- SrLiNaSiO4 in I-4: HISS longitudinal wave velocity of the polycrystalline aggregate 6.597 km/s, aggregate shear-wave velocity VS 3.680 km/s, elastic Debye temperature θD 535.7 K
- BiAg3Se4 in P-43m: PBEsol bulk modulus K 55 GPa